{"compound": "ZrCo3Si2", "space_group": "P6/mmm", "method": "r2SCAN meta-GGA", "C33 [GPa]": 462.2, "C44 [GPa]": 132.0, "ν (Hill average)": 0.231, "polycrystalline longitudinal sound velocity [km/s]": 7.589, "polycrystalline shear wave velocity [km/s]": 4.488, "Debye temperature from elastic wave velocities [K]": 636.6}
{"compound": "MgYGaGe2", "space_group": "P3m1", "method": "MACE-MPA-0 (machine-learned potential)", "G_H [GPa]": 29.20, "VRH-averaged elastic modulus E [GPa]": 74.37, "C11 [GPa]": 96.35, "C12 [GPa]": 30.04, "C13 [GPa]": 36.51, "C33 [GPa]": 93.02}
{"compound": "AgYAl4", "space_group": "Immm", "system": "in the MgYAl4 lattice", "method": "HSEsol+SOC", "electronic DOS in a window of about ±0.2 eV centered on the Fermi energy [states/eV per atom]": 0.365}
{"compound": "Al4AsS3", "space_group": "I4/mmm", "system": "uniaxial strain ∥ [001]: +2.4%", "method": "CHGNet 0.3.0 (machine-learned potential)", "remark": "without LO-TO splitting", "top zone-centre optical mode [cm-1]": 251}
{"compound": "BaAg2SiSe4", "space_group": "I222", "method": "TM", "electron band mass [m_0]": 0.20}
{"compound": "Sr2CdAsSb", "space_group": "Cmc21", "method": "GGA-PBEsol", "ΔE_f [eV per atom]": -0.92}
{"compound": "ferroselite (FeSe2)", "system": "(010) biaxial strain, ε = +1%", "method": "r2SCAN meta-GGA", "strain energy per atom [meV per atom]": 3.041, "mean in-plane normal stress in the tension-positive convention [GPa]": 3.026}
{"compound": "Zr3VIn2C2", "space_group": "P3m1", "method": "PET-MAD-S 1.6 (machine-learned potential)", "C44 [GPa]": 68.26, "ν (Hill average)": 0.210, "polycrystalline longitudinal sound velocity [km/s]": 5.355, "polycrystalline shear wave velocity [km/s]": 3.243, "Debye temperature from elastic wave velocities [K]": 414.4}
{"compound": "YGaCO", "space_group": "R-3m", "method": "HSE12", "calculated min. direct gap [eV]": 2.914, "hole eff. mass (directional harmonic avg.) [m_0]": 0.295, "G_H [GPa]": 107.6, "VRH-averaged elastic modulus E [GPa]": 264.7, "C11 [GPa]": 326.9, "C12 [GPa]": 78.56}
{"compound": "Mg2Pb3", "space_group": "R-3m", "method": "HISS", "softest optical mode frequency at q = 0 (negative if unstable) [cm-1]": 18.78}
{"compound": "Ni2GaZn", "space_group": "P63/mmc", "method": "r2SCAN meta-GGA", "ΔE_f [eV per atom]": -0.23}
{"compound": "WO2", "space_group": "Fm-3m", "system": "+1% biaxial strain in the (001) plane, other dimensions held", "method": "r2SCAN meta-GGA", "calculated energy band gap [eV]": 0.00}
{"compound": "Sr2HgO2Br2", "space_group": "C2/m", "method": "GGA-PBEsol", "calculated min. direct gap [eV]": 3.577}
{"compound": "Rb5NaO2Te", "space_group": "P4/mmm", "method": "DFT-LDA", "ΔE_f [eV per atom]": -1.17}
{"compound": "Cd2SSe", "space_group": "R3m", "system": "(0001) biaxial strain, ε = -1.5%", "method": "MS1", "volume per atom [Å³/atom]": 27.0}
{"compound": "Sc3CuNi2", "space_group": "P4/mmm", "method": "r2SCAN meta-GGA", "crystallographic density D_x [g/cm³]": 5.450, "mean distance to the closest neighbouring atom [Å]": 2.740, "cell parameter a [Å]": 3.172, "lattice parameter c [Å]": 9.564, "mean distance d_avg of the 14 nearest atoms from the Cu site [Å]": 2.967}